First-principles data

Bi2Se2Te, sheet, two layers, turned 180°, Se over Se by r²SCAN → electron affinity 4.69 eV
monoclinic Ag5CuInSn [Pm], superlattice with 2/2 periodicity by PET-MAD-S 1.6 (machine-learned potential) → shear modulus (Hill average) 24.13 GPa, Young's modulus (Hill average) 65.94 GPa